Computed values

- amorphous SiCN:H with a hydrogen content of 39 at.% (simulation cell Si₃₆N₂₂C₂₈H₅₄), reaction Si-N + HF → Si-F + H-N of one molecule with one Si-N bond, at one 1.77 Å bond picked for a low transition state, with the attacked Si bonded to 1 H and 3 N, and the leaving N to 1 H and 2 Si at angles of 114° and 126° to the bond: PBE0-D3(BJ) on r2SCAN+rVV10 geometries (remark: the glass is a bond-switching model) computed gamma-point energy gap of the simulation cell before exposure to the molecule 5.67 eV, computed cell bandgap at the Γ point with the molecule adjacent, prior to reaction 5.69 eV, computed supercell band gap at Γ in the product state 5.69 eV
- amorphous InGaZnO_x (In/Ga/Zn molar ratio 1/3/6), O atom (bonded to 1 In and 3 Zn; 3.92 Å from the defect) at an O vacancy holding two H (charge +2; as one H on metal and a hydroxyl; the missing O was bonded to 1 Ga and 3 Zn; nearest metals Ga at 1.8 Å, Zn at 2.1 Å, Zn at 2.3 Å, Zn at 2.8 Å and Zn at 3.3 Å): LAK on r2SCAN geometries (remark: such values missed their lab check; a learned potential made the glass; the structure isn't a minimum in HSE06) ¹⁷O quadrupolar coupling constant C_Q 2.49 MHz
- reaction Ta((CH3)3CN)* → Ta(CH3C(CH2)(CH3)N)* + H* on N-terminated ε-TaN(10-11): r2SCAN+rVV10//rev-vdW-DF2 (remark: the same calculation in rev-vdW-DF2 missed its lab check) reaction barrier measured from the adsorbed reactant 0.31 eV
- perovskite GdScO3, (001) film at +2% biaxial strain, space group P21/m, pseudocubic axes a ≤ b, single domain at 0 K and fixed strain: r2SCAN+rVV10 with PBEsol's Born charges and ε∞ (remark: not checked against measurements) minimum eigenvalue of the total (electronic + ionic) dielectric tensor 21.2, middle eigenvalue of the static dielectric tensor 27.9, maximum static dielectric eigenvalue ε_max 31.5
- gaseous InH2(OSiMe3): PBE0-D3(BJ) molecular dipole moment 1.65 D, HOMO level -7.56 eV, computed ε_LUMO − ε_HOMO 5.92 eV, E_ZPE 332.3 kJ/mol, S°(298 K) 441 J/(mol K), harmonic IR peak position of the most intense band 975 cm^-1
- RuH(PF₂)(PF₃)₂(ads) → Ru(PF₂)(PF₃)₂(ads) + H(ads) on the Ru(0001) surface: optB88-vdW//rev-vdW-DF2 (remark: this method puts whole depositions too far uphill) surface reaction energy ΔE, each adsorbate in its own cell 0.07 eV
- Si dangling bond (backed by two O and one Si) with added F near the interface of SiO2 on Si0.75Ge0.25(110) strained to Si, 1.4 Å from interface 1 on the amorphous SiO₂ side: HSE06 hybrid DFT (remark: one site in one model; the site was built around H, so may be tight; a lower structure may be missing; not checked against measurements) binding energy (positive if bound) relative to interstitial F 9.5 Å into the Si0.75Ge0.25 (Fermi level at the VBM of Si0.75Ge0.25) 3.26 eV, binding energy (positive if bound) relative to interstitial F 9.5 Å into the Si0.75Ge0.25 (Fermi level at mid-gap of Si0.75Ge0.25) 4.05 eV, binding energy (positive if bound) relative to interstitial F 9.5 Å into the Si0.75Ge0.25 (Fermi level at the CBM of Si0.75Ge0.25) 3.80 eV
- gas-phase reaction HfF4 → HfF3 + F: r2SCAN-D4//PBE0-D3(BJ) (remark: not checked against measurements) 298 K enthalpy of reaction 662.4 kJ/mol
- O-covered Ir(111) (0.25 ML, fcc sites, 2×2), Si atom (in C4H12NSi; bonded to N and 2 C, and to O of the surface) of reacted SiMe3(NMe2) (split into C4H12NSi (on Ir and O) and CH3 (on O)), coverage = 0.98/nm2: PBEsol ΔSCF on r2SCAN+rVV10 geometries (remark: its lab check passed, but had no case like this; other products may be lower) binding energy Eb of the silicon 2p3/2 level with respect to the Fermi energy after calibration to one experimental line 101.57 eV
- bare NiSi(010), in the setting Pnma, whose b is the shortest axis, surface Ni atom (bonded to 4 Si, and to Cl of the adsorbate; 0.2 Å above the adsorbate-free surface's top heavy atom; one of 2 alike) beside intact adsorbed SiMeCl3, coverage 0.89 per nm²: RPBE ΔSCF on r2SCAN+rVV10 geometries (remark: its lab check passed, but had no case like this; the thin slab distorts; the surface is metastable, as it has a lower form; its calibration, in a metal, may not carry over; at best metastable, as a reacted form is lower) binding energy Eb of the nickel 2p3/2 level with respect to the Fermi energy after calibration to one experimental line 852.82 eV
- CHCC adsorbate on CoSi₂(111), Si-terminated: optB88-vdW//rev-vdW-DF2 (remark: the same calculation in rev-vdW-DF2 missed its lab check) E_form using CH₄ gas and H₂ gas as references 5.17 eV
- amorphous InGaZnO_x (In/Ga/Zn molar ratio 1/4/1), H atom (neighbours Ga at 1.62 Å (which has 3 O), Ga at 1.81 Å (4 O); nearest O at 2.55 and 2.64 Å; H at 2.25 Å) at an O vacancy holding two H (charge +1; as two H on metals; the missing O was bonded to 3 Ga and 1 Zn; nearest metals Ga at 1.8 Å, Ga at 2.0 Å, Ga at 2.4 Å, Zn at 2.5 Å and Ga at 3.5 Å): HSE06 on r2SCAN geometries (remark: a learned potential made the glass; the structure isn't a minimum in HSE06; this form is never the stable one in HSE06) isotropic hyperfine constant A_iso of ¹H 25.9 MHz, smallest-magnitude eigenvalue of the ¹H hyperfine matrix 21.1 MHz, principal ¹H hyperfine coupling constant of intermediate magnitude 22.0 MHz, principal value of A(¹H) with the largest magnitude 34.6 MHz
- In₂O₃ with an amorphous structure, In atom (bonded to 5 O at 2.05 to 2.20 Å), quenched sample no. 3, free of defects: LAK on r2SCAN geometries (remark: such values missed their lab check, which had only other elements; a learned potential made the glass) ¹¹⁵In NMR quadrupolar coupling parameter C_Q -183 MHz
- gas-phase dissociation Hf(MeCp)(NMe2)3⁺ → Hf(MeCp)(NMe2)2⁺ + NMe2: ωB97M-V//ωB97X-D3(BJ) (remark: not checked against measurements) reaction energy for dissociation at 0 K 2.37 eV
- CH₂NC(CH₃)NCH₂* -> CH₂NC(CH₃)NCH* + H* on δ-Ni₂Si(100) with Ni termination, in the b < a < c setting: harmonic transition-state theory on optB88-vdW//rev-vdW-DF2 (remark: the same calculation in rev-vdW-DF2 missed its lab check on barriers) log10(kf/s⁻¹) at 200 °C 4.0, log10(kf/s⁻¹) at 300 °C 5.7, log10(kf/s⁻¹) at 400 °C 6.8, lg(k_rev/s⁻¹) at 300 °C, site-normalised, unit coverages 9.0
- intact O₂ molecule in the interstitial space of amorphous In–Ga–Zn oxide (In/Ga/Zn = 1/1/2), void-adjacent site whose q = 0 configuration is triplet O₂ with neither O metal-bound: HISS (remark: a learned potential made the glass; not checked against measurements, and a related check on crystals missed; one site in one model; includes a lasting rearrangement of the glass) effective correlation energy U -0.60 eV